Calculations on a pair made of interstitial oxygen and a sulfur substitutional in germanium-I (at the measured lattice, charge +1, spin 1/2, about C1 symmetry, nucleus: Ge with 3 Ge at 2.43 to 2.45 Å, with the most spin) with HSE (remark: the isotropic part lacks core polarization) yield a ⁷³Ge Fermi contact hyperfine interaction of -179 MHz and an anisotropic ⁷³Ge hyperfine coupling constant b (A∥ = a + 2b) of -20.3 MHz. With HSE, we obtain for a potassium-for-gallium substitution in monoclinic gallia (on the Ga site with 6 O neighbours at a mean 2.00 Å, net spin 1 μB at charge +1 and 0 μB at charge 0) (remark: the same atoms are lower as another defect; the host also self-traps holes; such energies were too low in their lab check) a vertical hole photoionization energy of the defect in charge state +1 of 2.38 eV.